Simulation summary

neutral complex [Ga(C₆H₄O₂)(OH)(H₂O)₃] in water, octahedral, singlet, ligand bound by 2 phenolic O; ligand, in any protonation state: catecholate; B3LYP-D4/C-PCM with no outer waters; d(O–H) of the most positively charged hydrogen 0.972 angstrom; zero-point energy 455.1 kJ mol⁻¹; coordination number of Ga 6
neutral complex [WO₂(OH)₂(H₂O)₂] in water, six-coordinate, distorted octahedral, singlet spin state; B3LYP-D4/C-PCM with no outer waters; d(O–H) of the most positively charged hydrogen 0.972 angstrom; zero-point energy 213.3 kJ mol⁻¹; coordination number of W 6
aqueous [Sn(H3SiO4)(OH)3(H2O)2], distorted octahedral, singlet, ligand bound by 1 O, protonated at O ×3; ligand, in any protonation state: silicate; B3LYP-D4/C-PCM with no outer waters; d(O–H) of the most positively charged hydrogen 0.973 angstrom; zero-point energy 360.6 kJ mol⁻¹; coordination number of Sn 6
neutral complex [TiO(CH₄N₂O)(OH)₂(H₂O)₂] in water, distorted octahedral, singlet, ligand bound by 1 carbonyl O; ligand, in any protonation state: urea; B3LYP-D4/C-PCM with no outer waters; d(O–H) of the most positively charged hydrogen 0.970 angstrom; zero-point energy 369.4 kJ mol⁻¹; coordination number of Ti 6
[Fe(C₆H₅O)(H₂O)₅]2+ in water, octahedral, sextet, ligand bound by 1 phenolic O; ligand, in any protonation state: phenolate; B3LYP-D4/C-PCM with no outer waters (remark: a ligand is largely a radical, so the oxidation state is only formal); d(O–H) of the most positively charged hydrogen 0.972 angstrom; zero-point energy 567.2 kJ mol⁻¹; coordination number of Fe 6
aqueous H2CO3, singlet, protonated at O ×2; ligand, in any protonation state: carbonate; B3LYP-D4/C-PCM with no outer waters; d(O–H) of the most positively charged hydrogen 0.975 angstrom; zero-point energy 100.4 kJ mol⁻¹
[Zn(N₂H₄)(H₂O)₅]2+ in water, octahedral, singlet, ligand bound by 1 amine N; ligand, in any protonation state: hydrazine; B3LYP-D4/C-PCM with no outer waters; d(O–H) of the most positively charged hydrogen 0.972 angstrom; zero-point energy 470.9 kJ mol⁻¹; coordination number of Zn 6
aqueous [Zr(C2H3O2)(OH)3(H2O)2], distorted octahedral, singlet, ligand bound by 1 carboxyl O; ligand, in any protonation state: acetate; B3LYP-D4/C-PCM with no outer waters; d(O–H) of the most positively charged hydrogen 0.971 angstrom; zero-point energy 354.7 kJ mol⁻¹; coordination number of Zr 6
neutral complex [Mn(C₄H₄O₆)(H₂O)₃] in water, octahedral, sextet, ligand bound by 1 alcohol OH and 2 carboxyl O, protonated at alcohol O and coordinated alcohol O; ligand, in any protonation state: L-tartrate; B3LYP-D4/C-PCM with no outer waters; d(O–H) of the most positively charged hydrogen 0.971 angstrom; zero-point energy 426.9 kJ mol⁻¹; coordination number of Mn 6
neutral complex [Mg(C₆H₄O₂)(H₂O)₄] in water, octahedral, singlet, ligand bound by 2 phenolic O; ligand, in any protonation state: catecholate; B3LYP-D4/C-PCM with no outer waters; d(O–H) of the most positively charged hydrogen 0.970 angstrom; zero-point energy 479.2 kJ mol⁻¹; coordination number of Mg 6
[Ru(NH₂OH)₂(H₂O)₄]³⁺(aq), octahedral, doublet, ligand bound by 1 O on N and 1 amine N, protonated at O on N and amine N; ligand, in any protonation state: hydroxylamine; B3LYP-D4/C-PCM with no outer waters; d(O–H) of the most positively charged hydrogen 0.974 angstrom; zero-point energy 505.0 kJ mol⁻¹; coordination number of Ru 6
[Cu(C₃H₆NO₂)(H₂O)₄]⁺ in aqueous solution, octahedral, doublet, ligand bound by 1 amine N and 1 carboxyl O; ligand, in any protonation state: L-alaninate; B3LYP-D4/C-PCM with no outer waters; d(O–H) of the most positively charged hydrogen 0.972 angstrom; zero-point energy 509.9 kJ mol⁻¹; coordination number of Cu 6